Q: What does HSE06//r2SCAN+rVV10 give for the reaction HF(g) → HF(surface, split or whole) on initially bare Si(111), with adatoms and rest atoms (2×2), after adsorbing 0.7 HF per nm² (1.53 nm² cell) (remark: r2SCAN+rVV10 missed its lab check on metals; a rebuilt layer, which a real surface needn't reach)?
A: The mean energy of reaction for building up this coverage from zero is -3.13 eV.

Task: estimate the rev-vdW-DF2//r2SCAN+rVV10 result for the reaction 1/2 Cl2(g) → Cl(surface) on monolayer MoS2, after adsorbing 8.6 Cl per nm² (1.40 nm² cell) (remark: not checked against measurements; a rebuilt layer, which a real surface needn't reach).
Answer: average ΔE of reaction over the coverage range from 2.9 per nm² to the present coverage -0.16 eV

Task: estimate the RPBE//r2SCAN+rVV10 result for the reaction O(g) → O(surface) on Rh(111) + 1.3 O/nm² (adsorbed on the bare surface) (0.75 nm^2 surface supercell) (remark: r2SCAN+rVV10 missed its lab check; its electronic state is in doubt; r2SCAN+rVV10's magnetism here may be an artefact).
Answer: mean energy of reaction for building up this coverage from zero -4.63 eV

Task: estimate the HSE06//r2SCAN+rVV10 result for the reaction O(surface) + 2 HF(g) → 2 F(surface) + H2O(g) on fluorinated monoclinic ZrO2(001), with 7.5 bridging F per nm², after replacing 0.9 O per nm² by 2 F each (1.07 nm² cell) (remark: not checked against measurements; a rebuilt layer, which a real surface needn't reach).
Answer: mean energy of reaction for building up this coverage from zero -1.60 eV

Task: estimate the r2SCAN+rVV10 result for the reaction NH2(surface) + 1/2 Br2(g) → Br(surface) + 1/2 N2(g) + H2(g) on β-Si3N4(10-10) with 4.5 NH2 and 4.5 NH per nm², after replacing 0.8 NH2 per nm² by Br (1.32 nm^2 surface supercell) (remark: not checked against measurements).
Answer: mean energy of reaction for building up this coverage from zero 0.23 eV

Task: estimate the RPBE//r2SCAN+rVV10 result for the reaction HCl(g) → Cl(surface) + 1/2 H2(g) on Pd(111) + 3.8 Cl/nm² (adsorbed on the bare surface) (0.79 nm^2 surface supercell) (remark: r2SCAN+rVV10 missed its lab check; its electronic state is in doubt; r2SCAN+rVV10's magnetism here may be an artefact).
Answer: mean energy of reaction for building up this coverage from zero -0.37 eV

Task: estimate the r2SCAN+rVV10 result for the reaction H(surface) + 1/2 Br2(g) → Br(surface) + 1/2 H2(g) on Br-for-H exchanged 4H-SiC(0001) (12.2 per nm²) starting from one H on every top Si (0.98 nm^2 surface supercell) (remark: this method missed its lab check on metals; a rebuilt layer, which a real surface needn't reach; on the hexagonally stacked one of this polytype's two terraces).
Answer: mean energy of reaction for building up this coverage from zero -0.41 eV

Q: What does r2SCAN+rVV10 give for the reaction O(surface) + 2 HCl(g) → 2 Cl(surface) + H2O(g) on initially bare rutile GeO2(110), after replacing 0.9 O per nm² by 2 Cl each (1.07 nm² cell) (remark: not checked against measurements; sensitive to the slab's thickness)?
A: The mean energy of reaction for building up this coverage from zero is -1.26 eV.

Q: What does RPBE//r2SCAN+rVV10 give for the reaction HF(g) → F(surface) + 1/2 H2(g) on initially bare ZrN(100), after adsorbing 19.1 F per nm² (0.84 nm² cell) (remark: not checked against measurements; a rebuilt layer, which a real surface needn't reach; the slab may be too thin)?
A: The mean energy of reaction for building up this coverage from zero is -1.21 eV.

Task: estimate the RPA@PBEsol//r2SCAN+rVV10 result for the reaction HF(g) → HF(surface, split or whole) on α-quartz SiO2(10-10) with 7.6 vicinal silanols per nm², after adsorbing 3.1 HF per nm² (1.31 nm^2 surface supercell) (remark: not checked against measurements).
Answer: mean energy of reaction for building up this coverage from zero -0.71 eV

Q: What does RPBE//r2SCAN+rVV10 give for the reaction 1/2 Br2(g) → Br(surface) on initially bare InP(110), after adsorbing 8.2 Br per nm² (1.47 nm² cell) (remark: r2SCAN+rVV10 missed its lab check on metals; a rebuilt layer, which a real surface needn't reach)?
A: The mean energy of reaction for building up this coverage from zero is -1.03 eV and the average ΔE of reaction over the coverage range from 5.4 per nm² to the present coverage is -0.63 eV.

Q: What does RPBE//r2SCAN+rVV10 give for the reaction H2S(g) → S(surface) + H2(g) on initially bare Si-Co-Si-trilayer-terminated CoSi2(111) after adsorption of 8.2 S per nm² (1.10 nm^2 surface supercell) (remark: not checked against measurements; a rebuilt layer, which a real surface needn't reach)?
A: The mean energy of reaction for building up this coverage from zero is -0.82 eV.